PBE+D3(BJ) gives ordered VS1.5Se0.5 (space group P-6m2) (P-6m2-ordered, unlike-pair fraction 20%) a net magnetic moment μ of 0.27 Bohr magnetons per atom.
GGA-PBE predicts that Ba3O7V2 (space group I4/mmm) has a formation energy of -2.67 eV per atom.